DFT (r2SCAN) gives Hg5Tl2Te (Cm) a density of states at the Fermi level with spin-orbit coupling of 0.08 per eV per atom.
DFT (r2SCAN) gives ScTiAu4 (P4/mmm) an electron occupation of the 3d subshell per scandium atom of 1.9, an occupied Sc 3d band centre relative to EF of -2.77 eV, an electron occupation of the 3d subshell per titanium atom of 2.9, an occupied Ti 3d band centre relative to EF of -1.97 eV, an electron occupation of the 5d subshell per gold atom of 9.6 and an occupied Au 5d band centre relative to EF of -5.04 eV.
r2SCAN+rVV10 predicts that Ba2CaIr (Immm) has an imaginary part of the interband dielectric function at 0.5 eV of 18, an imaginary part of the interband dielectric function at 0.75 eV of 23, an imaginary part of the interband dielectric function at 1 eV of 21, an imaginary part of the interband dielectric function at 1.25 eV of 15, an imaginary part of the interband dielectric function at 1.5 eV of 13 and an imaginary part of the interband dielectric function at 2 eV of 8.7.
DFT (r2SCAN) predicts that Mg2Si5N8 (Cc) has a CBM effective mass of 0.44 mₑ.
DFT (r2SCAN) gives CoNiSi4 (R-3m) a DOS at EF of 0.17 per eV per atom.
DFT (r2SCAN) predicts that Y2Co3NiP4 (P-4m2) has an occupied P 3p band centre relative to EF of -4.77 eV.
DFT (r2SCAN) gives Hf2FeAu (P4/mmm) a G of 45.9 GPa, a Young's modulus of 125 GPa, a Poisson ratio of 0.36, a theoretical density of 14.3 g/cm³, a B of 148 GPa and a universal elastic anisotropy (AU) of 0.14.
DFT (r2SCAN) predicts that CsMoO2(PO4) (Fddd) has an energy above the hull (EAH) of 0.0 meV per atom, a cohesive energy per atom of 5.30 eV atom⁻¹ and a theoretical density of 4.16 g/cm³.
DFT (r2SCAN) gives CaAg2TiS4 (I-42m) an average Ag Bader charge of 0.43 e, an average Ca Bader charge of 1.56 e, an average Ti Bader charge of 1.81 e and an average S Bader charge of -1.06 e.
DFT (r2SCAN) gives BaPt2Ge (Pmmn) an intensity reflection coefficient at 450 nm of 39 %, an intensity reflection coefficient at 550 nm of 53 %, an intensity reflection coefficient at 633 nm of 57 % and an intensity reflection coefficient at 650 nm of 57 %.
r2SCAN+rVV10 gives Tl2OsCl4F2 (C2/m) an effective mass of electrons at an angle of 23° to [101] of 9.6 mₑ, an electron effective mass along the b axis of 10 mₑ and an effective mass of electrons at an angle of 14° to [10−1] of 49 mₑ.
r2SCAN+U predicts that SrLaTiO4 (Aem2) has a conduction-band effective mass along c of 1.1 mₑ, an electron effective mass along a of 1.1 mₑ and an electron effective mass along the b axis of 1.2 mₑ.
DFT (r2SCAN) predicts that CeNiP (P6_3/mmc) has an EFG Vzz (Ni) of 7.08 ×10²¹ V/m², a η of the EFG at Ni of 0.00, an absolute value of eQV_zz/h at the nickel nucleus of 27.7 MHz, a highest zero-field quadrupole resonance frequency of the Ni nuclei of 13.9 MHz, an EFG Vzz (P) of -1.37 ×10²¹ V/m² and a η of the EFG at P of 0.00.
DFT (r2SCAN) gives Nd2ReC2 (Pnma) an avg. Bader vol. (Nd) of 19.7 Å³, an avg. Bader vol. (Re) of 22.1 Å³ and an avg. Bader vol. (C) of 15.1 Å³.
hybrid DFT (HSE06) gives Rb2AgHCl6 (P2_1/c) a calculated direct gap Eg^dir of 1.98 eV and a bandgap calculated with spin–orbit coupling (SOC) of 1.97 eV.
DFT (r2SCAN) predicts that Y2CoZnC (P4/mmm) has a minimum Co–C interatomic distance of 1.82 Å, a minimum Y–C interatomic distance of 2.49 Å and a minimum Y–Zn interatomic distance of 3.08 Å.